| crystal | case | theory | remark | ΔE relative to the polar Pca2_1 phase [meV per formula unit] |
|---|---|---|---|---|
| baddeleyite-type ZrO2 (P21/c) containing compensating V_O on 1.56% of the O sublattice and 6.25% La (cation basis) that fills in turn neighboring cation planes whose normal is the polar phase's b axis | stress-free, Zr30La2O63 cell | LDA | not checked against measurements | -17.5 |
| 12.5 cat.% Mo-doped tetragonal Hf0.5Zr0.5O2 (P42/nmc) with compensating vacancies on 6.25% of cation sites | stress-free, one quasi-random Zr14Hf12Mo4O64 cell | r²SCAN | the same calculation in r2SCAN+rVV10 missed its lab check; the tetragonal cell is distorted, and is tetragonal only on average | -20.5 |
| Bi-doped monoclinic Hf0.5Zr0.5O2 (P21/c) with Bi on 18.8% of cation sites and charge-compensating vacancies on 4.69% of O sites | stress-free, one quasi-random Hf13Zr13Bi6O61 cell | PBEsol | not checked against measurements | 7.6 |
| Nb,N-codoped monoclinic Hf0.5Zr0.5O2 (P21/c) with Nb on 12.5% of cation sites and N on 6.25% of anion sites | stress-free, one quasi-random Hf14Zr14Nb4O60N4 cell | LDA | not checked against measurements | -57.1 |
| centrosymmetric orthorhombic Hf0.5Zr0.5O2 (space group Pbcn) with 6.25% of the cations replaced by Sn and 1.56% of the O sites left vacant without charge compensation | stress-free, one quasi-random Hf15Zr15Sn2O63 cell | r²SCAN | not checked against measurements | 35.9 |
| tetragonal (P42/nmc) phase of ZrO2 with cation-site Ta on 12.5% of cation sites and anion-site N on 6.25% of anion sites | stress-free, one quasi-random Zr28Ta4O60N4 cell | LDA | the same calculation in r2SCAN+rVV10 missed its lab check | 32.5 |
| antipolar orthorhombic HfO2 (Pbca) with 3.12 cat.% Y, 3.12 cat.% Gd and charge-compensating oxygen vacancies (1.56% of O sites) | stress-free, one quasi-random Hf30YGdO63 cell | r²SCAN | not checked against measurements | -10.9 |
| La:ZrO2, tetragonal P42/nmc, 6.25% cation-site substitution with 1.56% compensating and 1.56% additional uncompensated O-site vacancies | stress-free, one quasi-random Zr30La2O62 cell | PBEsol | the same calculation in r2SCAN+rVV10 missed its lab check | -8.0 |